Calculated properties

We ran GFN1-xTB (tight binding) on ordered Sn₀.₁₂₅Si₀.₈₇₅C (space group P3m1) and found that its mean electron effective mass is 0.73 m_e.
When Ba₂CaTi₃O₉ (space group Cmmm) ([001], [100] shear strain component = +3.6%) is calculated with AM05 (remark: doubtful: the result may have an error that comes from the set-up or the analysis), the mean electron effective mass is 0.54 m_e.